Crystal & Space group & Method & Result \\
\hline
TaLaBa2O6 & No. 14 & DFT (PBE) & theoretical bandgap 3.63 eV \\
GdLuO3 & Cm & r2SCAN meta-GGA & E_f -3.77 eV/atom \\